Calculated properties

formula & symmetry & system & functional & remark & result \\
\hline
LuPtP & P-6m2 & - & DFT (PBEsol) & - & volume 18 Å³/atom \\
ordered TlOCl$_{0.5}$I$_{0.25}$Br$_{0.25}$ & Fmm2 & - & r2SCAN+D3(BJ) & - & volume 23 Å³/atom \\
CuAgCoBr$_4$ & I-4 & ε_[110] = +3%, uniaxial & DFT-LDA & - & net magnetization 0.4 Bohr magnetons per atom \\
GeGaSbSe & P3m1 & - & r2SCAN+D3(BJ) & - & directionally averaged hole effective mass (harmonic mean) 0.244 m0 \\
Ca$_2$Rh$_3$As & R-3m & - & SevenNet-l3i5 (machine-learned potential) & - & lowest optical phonon frequency at Γ (imaginary shown as negative) 12.70 cm⁻¹ \\
Cs$_2$SrZn$_2$Se$_2$S$_2$ & C2/m & - & optB86b-vdW & doubtful: it includes the strain energy of another functional's geometry & ΔH$_{mix}$ relative to Cs$_2$SrZn$_2$Se$_4$ (C2/m) and Cs$_2$SrZn$_2$S$_4$ (C2/m) -8.031 meV/atom \\
Lu$_2$Al$_2$GaN$_5$ & R-3m & ε_[1-100] = -3.6%, uniaxial & DFT-LDA & - & calculated energy band gap 0.8 eV \\
ordered Ga$_{0.625}$In$_{0.375}$P & P3m1 & - & r2SCAN meta-GGA & doubtful: two programs disagree under PBEsol & heat of formation -0.4 eV/atom \\
SnC$_2$N$_2$O$_2$ & P-1 & - & rVV10 & - & volume 15 Å³/atom \\
SnPtS$_2$TeSe & C2/m & - & SCAN+rVV10 & doubtful: it includes the strain energy of another functional's geometry & ΔH$_{mix}$ relative to SnPtS$_2$Te$_2$ (P2/m) and SnPtS$_2$Se$_2$ (P2/m) -0.162 meV/atom \\
half-Heusler HfPtGe & F-43m & - & DFT (PBEsol) & without LO-TO splitting & highest phonon wavenumber at q = 0 (without LO–TO splitting) 184 cm⁻¹ \\
KAuSe & Cmcm & - & BEEF-vdW & - & heat of formation -0.8 eV/atom \\
YCu$_4$Zn$_2$ & I4/mmm & - & DFT (PBEsol) & - & second-order elastic constant C$_{33}$ 219.1 GPa; second-order elastic constant C$_{44}$ 33.30 GPa; polycrystalline Poisson's ratio ν (Hill average) 0.340; longitudinal wave speed c$_L$ in a polycrystal 4.677 km s⁻¹; S-wave velocity of the polycrystalline material 2.303 km s⁻¹; θ$_D$^el 318.1 K \\
Mg$_2$LaZn$_4$ & I4/mmm & - & HSE06 hybrid DFT & - & electronic density of states near the Fermi level (within about 0.2 eV) 0.335 states/eV per atom \\
KMgP & P4/nmm & - & RS-DDH & - & calculated energy band gap 2.7 eV \\
LaPtAs & Cmcm & - & vdW-DF-cx & - & calculated energy band gap 0.0 eV \\